Calculated properties

[HLE16] BeCd3S2Se2 (R3m, No. 160), constrained to the BeZn3S2Se2 lattice: theoretical smallest direct gap = 2.851 eV
[r²SCAN+D3(BJ)-ATM] C6H6IP (P21/m), at 2 GPa: theoretical smallest direct gap = 2.954 eV